First-principles data

According to DFT-r2SCAN, Zr3Sb [I-4] has a mean E<sub>vac</sub> for a set of vacancies of 2.13 eV.

At the DFT-r2SCAN level, tetragonal ScAl<sub>2</sub>Ge [I4/mmm] shows a mean E<sub>vac</sub> for a set of vacancies of 1.60 eV.

According to DFT-r2SCAN, trigonal Ni<sub>5</sub>Al<sub>6</sub> [P-3m1] has a mean E<sub>vac</sub> for a set of vacancies of 0.74 eV.

At the DFT-r2SCAN level, rhombohedral Sc<sub>2</sub>Co<sub>2</sub>Ni<sub>15</sub> [R-3m] shows a mean E<sub>vac</sub> for a set of vacancies of 1.49 eV.

At the DFT-r2SCAN level, 6R-calcium disilicide [R-3m] shows a mean E<sub>vac</sub> for a set of vacancies of 1.01 eV.

At the DFT-r2SCAN level, monoclinic Ca<sub>2</sub>Pd<sub>2</sub>Al [C2/c] shows a mean E<sub>vac</sub> for a set of vacancies of 1.56 eV.

At the DFT-PBEsol level, orthorhombic lanthanum monosilicide [Cmcm] shows a mean E<sub>vac</sub> for a set of vacancies of 1.97 eV.

According to DFT-r2SCAN, orthorhombic La<sub>6</sub>MgSi<sub>2</sub> [Immm] has a mean E<sub>vac</sub> for a set of vacancies of 0.92 eV.

At the DFT-r2SCAN level, Ti5VFe4 [P4/mmm] shows a mean E<sub>vac</sub> for a set of vacancies of 2.18 eV.

According to r2SCAN+rVV10, cubic BaRh<sub>4</sub>Sb<sub>12</sub> [Im-3] has a mean E<sub>vac</sub> for a set of vacancies of 0.86 eV.

According to DFT-r2SCAN, fluorite-type cobalt disilicide has a mean E<sub>vac</sub> for a set of vacancies of 1.84 eV.

According to DFT-r2SCAN, orthorhombic PrAgAl [Imm2] has a mean E<sub>vac</sub> for a set of vacancies of 1.67 eV.

At the DFT-r2SCAN level, tetragonal FeIr<sub>7</sub> [P4/mmm] shows a mean E<sub>vac</sub> for a set of vacancies of 1.53 eV.

At the DFT-r2SCAN level, Rh2GaGe2 [P-3m1] shows a mean E<sub>vac</sub> for a set of vacancies of 0.92 eV.

At the DFT-r2SCAN level, orthorhombic Ca<sub>3</sub>Ag<sub>3</sub>Zn<sub>2</sub> [Cmcm] shows a mean E<sub>vac</sub> for a set of vacancies of 1.02 eV.

According to DFT-r2SCAN, orthorhombic Hf<sub>2</sub>Ti<sub>3</sub>Ge<sub>4</sub> [Pnma] has a mean E<sub>vac</sub> for a set of vacancies of 2.17 eV.